According to detailed balance with unit sticking on r²SCAN+rVV10//rev-vdW-DF2, TiI4 adsorbed on N/Ti-terminated TiN(100) (remark: the same calculation in rev-vdW-DF2 missed its lab check on binding energies; an adsorbed state has a lower form, perhaps behind a barrier) has a log10 of the thermal desorption rate constant k<sub>des</sub> in s⁻¹ at 200 °C of -10.1, a log10 of the thermal desorption rate constant k<sub>des</sub> in s⁻¹ at 300 °C of -5.4 and a log10 of the thermal desorption rate constant k<sub>des</sub> in s⁻¹ at 400 °C of -2.2.
According to r²SCAN, the ISF on (111) in a chemically disordered fcc Cu<sub>0.833</sub>Zn<sub>0.167</sub> alloy (unsegregated) (remark: rough) has an out-of-plane expansion at the fault of 0.01 Å.
According to transition-state theory on RPBE//r²SCAN+rVV10, the ligand transfer F* + SiCl4 → Cl* + SiFCl3, which hands Cl to a top La atom (originally bonded to 9 F; already with 2 Cl in place of as many F) on (0001) LaF<sub>3</sub> (1.33 nm² surface cell) (remark: r2SCAN+rVV10 missed its lab check on barriers; a higher saddle may lie on the way; other bonds change too) has a log10 of the reaction rate per free site (s⁻¹) from the gas at 1 Torr and 150 °C of -16.5, a log10 of the reaction rate per free site (s⁻¹) from the gas at 1 Torr and 250 °C of -13.2 and a log10 of the reaction rate per free site (s⁻¹) from the gas at 1 Torr and 350 °C of -10.9.
At the GGA-PBEsol level, the Ruddlesden-Popper form of Sr<sub>3</sub>Hf<sub>2</sub>O<sub>7</sub> ((001) film at +2% biaxial strain, space group Cmc21) (remark: not checked against measurements) shows an E(strained) − E(stress-free) of 100.4 meV per formula unit and an in-plane stress (σ<sub>xx</sub> + σ<sub>yy</sub>)/2 (tensile positive) of 4.6 GPa.
According to r²SCAN on HSE06 geometries, F<sub>i</sub>–F<sub>i</sub> in GaN (charge -1, spin 1/2, about Cs symmetry, nucleus: F with 1 Ga at 1.92 Å, part of the defect, 2.28 Å from the atom with the most spin, mean of 2 alike) (remark: in a test radical the isotropic part was over 25% off the all-electron value) has a ¹⁹F isotropic hfc constant of 148 MHz and an axial component b of the fluorine-19 hyperfine interaction (A∥ = a<sub>iso</sub> + 2b) of 74.7 MHz.
At the r²SCAN+rVV10 level, a slab model of the orthorhombic Pca21 Hf<sub>0.5</sub>Zr<sub>0.5</sub>O<sub>2</sub> (011) surface (free-standing, 12 cation layers) (c as the polar axis, Hf layers alternating with Zr layers, 37 Å² surface cell with 3 H<sub>2</sub>O added to each side and 1 H⁺ removed from the positive side and placed on the negative side) (remark: not checked against measurements) shows an average net cation charge from Bader analysis in cation layer 7, counted from the face with positive bound charge of 2.67 e, an average net cation charge from Bader analysis in cation layer 8, counted from the face with positive bound charge of 2.67 e, an average net cation charge from Bader analysis in cation layer 9, counted from the face with positive bound charge of 2.67 e, an average net cation charge from Bader analysis in cation layer 10, counted from the face with positive bound charge of 2.67 e, an average net cation charge from Bader analysis in cation layer 11, counted from the face with positive bound charge of 2.68 e and an average net cation charge from Bader analysis in cation layer 12, counted from the face with positive bound charge of 2.66 e.
According to HSE06 (partly with r²SCAN force constants) + T-matrix and Boltzmann transport, the point defect Fe<sub>i</sub> in MgO (defect density 1e20 cm-3, +2 charge state, 4 unpaired spins, electron-phonon scattering not included) (remark: the same calculation in r2SCAN missed its lab check on dopants that give free carriers; the defect's scattering is probably a little low; leaves out scattering by the defect's spin or reorientation) has a phononic thermal conductivity k<sub>ph</sub> at 200 K of 40.0 W m-1 K-1, a phononic thermal conductivity k<sub>ph</sub> at 400 K of 25.6 W m-1 K-1 and a phononic thermal conductivity k<sub>ph</sub> at 600 K of 18.2 W m-1 K-1.
At the r²SCAN level, an O atom (bonded to 2 Ga and 1 Zn; 3.50 Å from the defect) at an O vacancy holding one H (charge -1; as H on metal; the missing O was bonded to 1 In and 2 Zn; nearest metals Zn at 1.9 Å, In at 2.4 Å, Zn at 2.8 Å, Ga at 3.2 Å and Ga at 3.4 Å) in reduced-density amorphous InGaZnO<sub>4</sub> (ρ = 5.24 g cm⁻³) (remark: not checked against measurements; a learned potential made the glass; metals trap two of the electrons, and in HSE06 such forms are almost never as stable as charge +1; without the cell's charged background, about 0.2 eV higher per unit of positive charge; with the core hole its sign may differ) shows an O 1s BE shift (initial state only) vs. mean O BE of the defect-free film of 0.55 eV and an initial-state O 1s core-level binding energy shift relative to the same atom in the defect-free structure of 0.59 eV.